{"formula": "single Pb atom on free-standing monolayer 1H-MoTe2 with a single Mo vacancy", "xc": "rev-vdW-DF2 on r2SCAN+rVV10 geometries", "remark": "not checked against measurements; a trap on the path costs more to leave; leaving the opening costs more", "penetration barrier through the sheet from the landing site [eV]": 1.10}
{"formula": "one C atom on free-standing graphene with a divacancy rebuilt as three pentagons and three heptagons", "xc": "rev-vdW-DF2 on r2SCAN+rVV10 geometries", "remark": "r2SCAN+rVV10 missed the one such barrier measured; bonds of the sheet break open; may not be converged; only between two bound sites, not for getting free; leaving the opening costs more; changing places with one of the sheet's atoms may be far easier; partly strain, at r2SCAN+rVV10's lattice constant", "penetration barrier through the sheet from the landing site [eV]": 0.53}
{"formula": "isolated Mg atom on substrate-free 1H-WSe2 single layer with a same-side Se vacancy pair on nearest-neighbour sites of the upper face", "xc": "RPBE on r2SCAN+rVV10 geometries", "remark": "not checked against measurements; assumes that the spin changes freely", "penetration barrier from above, relative to the landing site [eV]": 3.60, "bottom-to-top penetration barrier (Eb) from the as-landed adsorbed state [eV]": 2.62}
{"formula": "one Br atom on free-standing graphene with a single C vacancy whose 3 rim atoms are replaced by N", "xc": "rev-vdW-DF2 on r2SCAN+rVV10 geometries", "remark": "r2SCAN+rVV10 missed the one such barrier measured; bonds of the sheet break open; the atom probably desorbs more easily than it passes; partly strain, at r2SCAN+rVV10's lattice constant", "penetration barrier through the sheet from the landing site [eV]": 6.06, "penetration barrier relative to the lowest-energy binding site [eV]": 6.06}
{"formula": "single Ca atom on free-standing monolayer 1H-MoTe2 with a single Mo vacancy", "xc": "r2SCAN+rVV10", "remark": "not checked against measurements; a trap on the path costs more to leave; leaving the opening costs more", "penetration barrier through the sheet from the landing site [eV]": 0.69}
{"formula": "Pb adatom on a free-standing 1T-SnS2 monolayer with a nearest-neighbour S divacancy across the layer, one vacancy in the top and one in the bottom face", "xc": "RPBE on r2SCAN+rVV10 geometries", "remark": "not checked against measurements; a trap on the path costs more to leave", "penetration barrier through the sheet from the landing site [eV]": 1.05}
{"formula": "atomic fluorine (one atom) on free-standing pristine ML 1H-WSe2", "xc": "r2SCAN+rVV10", "remark": "r2SCAN+rVV10 missed the one such barrier measured; the atom probably desorbs more easily than it passes", "penetration barrier through the sheet from the landing site [eV]": 3.08}